DFT results

Cu3AgZn2Si2Te8 (C2) was studied in SevenNet-l3i5 (machine-learned potential), where its bulk modulus equals 45 GPa. Within MACE-MPA-0 (machine-learned potential), Co8N (Fm-3m) is found to have a bulk modulus of 185 GPa. RaCrS2 (P4/nmm) was studied in DFT-PBEsol, where its bulk modulus equals 56 GPa. FeMn2CoNi8 (P-31m) was studied in MEAM (force field), where its bulk modulus equals 179 GPa. Within PET-OMAD-S (machine-learned potential), ordered ScTiSi0.5Ge0.5 (Imma) is found to have a bulk modulus of 93 GPa. MgNb3O8 (Cm) was studied in MACE-MPA-0 (machine-learned potential), where its bulk modulus equals 139 GPa. Within DFT-PBEsol, TiRuRhIn (F-43m) is found to have a bulk modulus of 210 GPa. HgAl2Te2Se2 (P1) was studied in DFT-r2SCAN, where its bulk modulus equals 34 GPa. Within MACE-MPA-0 (machine-learned potential), FeCo5Ni2 (I4/mmm) is found to have a bulk modulus of 185 GPa. Within SevenNet-0 (machine-learned potential), Fe3AlInSi3 (P-1) is found to have a bulk modulus of 158 GPa. Ru2Sn3Pb (Fmm2) was studied in DFT-r2SCAN, where its bulk modulus equals 123 GPa. ordered Hg0.5Zn0.5Te (P3m1) was studied in Stillinger-Weber (force field), where its bulk modulus equals 48 GPa. Within DFT-PBEsol, TaTi2O6 (P42/mnm) is found to have a bulk modulus of 224 GPa. ZrAuNi4 (F-43m) was studied in SevenNet-0 (machine-learned potential), where its bulk modulus equals 183 GPa. Within PET-MAD-S 1.6 (machine-learned potential), Sr2MgBi2 (Cmc21) is found to have a bulk modulus of 27 GPa. Within DFT-PBEsol, AgAu3In4O8 (R-3m) is found to have a bulk modulus of 132 GPa. MnFeNi6 (P4/mmm) was studied in SevenNet-l3i5 (machine-learned potential), where its bulk modulus equals 180 GPa. CsRbHOCl (Cm) was studied in DFT-PBEsol, where its bulk modulus equals 16 GPa. V3Cr2Ru (P4/mmm) was studied in DFT-PBEsol, where its bulk modulus equals 256 GPa. Within DFT-PBEsol, CsSnF3 (Pnma) (remark: doubtful: this method may have relaxed the cell to another structure than the given one) is found to have a bulk modulus of 15 GPa. Within MACE-MPA-0 (machine-learned potential), Zr2Ta2Rh (I4/mmm) is found to have a bulk modulus of 162 GPa. MgY2Zn3Cd (Cm) was studied in DFT-PBEsol, where its bulk modulus equals 68 GPa. Within DFT-PBEsol, FePt2Au (P4/mmm) is found to have a bulk modulus of 224 GPa. ordered Rb0.5Na0.5Mg0.75Cd0.25Bi (Fmm2) was studied in DFT-PBEsol, where its bulk modulus equals 17 GPa. CsRbAuP (Ama2) was studied in DFT-PBEsol, where its bulk modulus equals 20 GPa. Pd2Ni3GeSi3 (Amm2) was studied in PET-OMat-S (machine-learned potential), where its bulk modulus equals 154 GPa. Rb2NiH4 (I4/mmm) was studied in PET-OMat-S (machine-learned potential), where its bulk modulus equals 14 GPa. Within PET-OMat-S (machine-learned potential), SrInAlS4 (P4/nbm) is found to have a bulk modulus of 32 GPa. Within PET-OMat-S (machine-learned potential), MoCoSi (Pnma) is found to have a bulk modulus of 232 GPa. Sc4Pd2AuGa (R-3m) was studied in PET-OMat-S (machine-learned potential), where its bulk modulus equals 97 GPa. Within DFT-PBEsol, PdAu5InSb (Amm2) is found to have a bulk modulus of 140 GPa. SrMgPdSi2 (I-4m2) was studied in DFT-PBEsol, where its bulk modulus equals 82 GPa.